Computed values

r²SCAN run on Ba3Pd4P4 [Pmmm] finished: reflectivity at 450 nm = 35 %, reflectivity at 550 nm = 33 %, reflectivity at 633 nm = 32 %, reflectivity at 650 nm = 33 %
r²SCAN run on Co2Pd [Fd-3m] finished: reflectivity at 450 nm = 59 %, reflectivity at 550 nm = 59 %, reflectivity at 633 nm = 58 %, reflectivity at 650 nm = 57 %
r²SCAN run on Rh2ZnSi [Fm-3m] finished: reflectivity at 450 nm = 50 %, reflectivity at 550 nm = 44 %, reflectivity at 633 nm = 44 %, reflectivity at 650 nm = 44 %
r²SCAN run on Dy3PbC [Pm-3m] finished: reflectivity at 450 nm = 39 %, reflectivity at 550 nm = 47 %, reflectivity at 633 nm = 50 %, reflectivity at 650 nm = 50 %
r²SCAN run on ordered CaGa0.5Al0.5 [Cmcm] finished: reflectivity at 450 nm = 54 %, reflectivity at 550 nm = 57 %, reflectivity at 633 nm = 60 %, reflectivity at 650 nm = 61 %
r²SCAN run on NiCu3Al4 [P4/mmm] finished: reflectivity at 450 nm = 67 %, reflectivity at 550 nm = 69 %, reflectivity at 633 nm = 67 %, reflectivity at 650 nm = 67 %
r2SCAN+rVV10 run on Ca3In5Br12 [P-62m] finished: reflectivity at 450 nm = 17 %, reflectivity at 550 nm = 15 %, reflectivity at 633 nm = 14 %, reflectivity at 650 nm = 13 %
r²SCAN run on Ba2Pt4InGa3 [P-4m2] finished: reflectivity at 450 nm = 41 %, reflectivity at 550 nm = 60 %, reflectivity at 633 nm = 65 %, reflectivity at 650 nm = 65 %
r²SCAN run on Ti3Mn2 [P4/mmm] finished: reflectivity at 450 nm = 49 %, reflectivity at 550 nm = 47 %, reflectivity at 633 nm = 47 %, reflectivity at 650 nm = 48 %
r²SCAN run on Hf2FeCo [Fm-3m] finished: reflectivity at 450 nm = 49 %, reflectivity at 550 nm = 51 %, reflectivity at 633 nm = 46 %, reflectivity at 650 nm = 45 %
r²SCAN run on ScTa5C4 [C2/m] finished: reflectivity at 450 nm = 45 %, reflectivity at 550 nm = 51 %, reflectivity at 633 nm = 51 %, reflectivity at 650 nm = 52 %
r²SCAN run on LaNi2AsN [Cmcm] finished: reflectivity at 450 nm = 39 %, reflectivity at 550 nm = 40 %, reflectivity at 633 nm = 46 %, reflectivity at 650 nm = 47 %
r²SCAN run on Ca6Pd5Ag [Cmmm] finished: reflectivity at 450 nm = 51 %, reflectivity at 550 nm = 69 %, reflectivity at 633 nm = 77 %, reflectivity at 650 nm = 78 %
r²SCAN run on SrRuGa [P4/nmm] finished: reflectivity at 450 nm = 44 %, reflectivity at 550 nm = 42 %, reflectivity at 633 nm = 44 %, reflectivity at 650 nm = 44 %
r²SCAN run on SrCaAgZn [F-43m] finished: reflectivity at 450 nm = 50 %, reflectivity at 550 nm = 34 %, reflectivity at 633 nm = 52 %, reflectivity at 650 nm = 57 %
r²SCAN run on CaIrZnGa [C2/m] finished: reflectivity at 450 nm = 48 %, reflectivity at 550 nm = 48 %, reflectivity at 633 nm = 53 %, reflectivity at 650 nm = 54 %